tetragonal Y8In (space group I4/mmm, #139) by DFT (r2SCAN) → nearest-neighbour Y–In distance 3.37 Å, distance between nearest yttrium atoms 3.41 Å
barberiite (NH4BF4) by r2SCAN+SOC → valence-band spin splitting 0.00 meV, linear-in-k valence-band spin-splitting parameter 0.00 eV Å, spin splitting of the conduction band 0.00 meV, conduction band spin splitting parameter αc 0.00 eV Å
cubic Ca2CrH6 (space group Fm-3m, #225) by DFT (r2SCAN) → net magnetization 0.22 μB/atom
monoclinic Pd2PtAg6 (space group C2/m, #12) by DFT (r2SCAN) → orbital-resolved DOS at EF for Pd 4d (eV⁻¹ per Pd atom) 0.29, orbital-resolved DOS at EF for Pt 5d (eV⁻¹ per Pt atom) 0.25, orbital-resolved DOS at EF for Ag 4d (eV⁻¹ per Ag atom) 0.042
SrPd2P3 (space group P21/c) by r2SCAN+SOC → valence-band spin splitting 0.00 meV, linear-in-k valence-band spin-splitting parameter 0.00 eV Å, spin splitting of the conduction band 0.00 meV, conduction band spin splitting parameter αc 0.00 eV Å
Mn3CrSe6 (space group R3) by DFT (r2SCAN) → d ln μ/d ln V of the magnetic moment μ 0.57, bulk modulus B 72.6 GPa
monoclinic CoPt2Se6 (space group C2/m, #12) by r2SCAN+rVV10 → calculated electronic band gap Eg with SOC included 0.00 eV
monoclinic Y4Co2Ga5 (space group P2/m, #10) by DFT (r2SCAN) → shear modulus G 31.5 GPa, Young's modulus (Y) 82.7 GPa, Poisson ratio 0.31, calculated density 6.11 g/cm3, bulk modulus B 73.0 GPa, universal anisotropy index A^U 1.7